DFT results

Bi3MnNb12O36 [P1], element: Mn / r²SCAN / field gradient Vzz at Mn 5.15 10²¹ V/m² / asymmetry η of the gradient at Mn 0.67 / quadrupole coupling of ⁵⁵Mn 41.09 MHz / frequency of ⁵⁵Mn's highest NQR line 11.49 MHz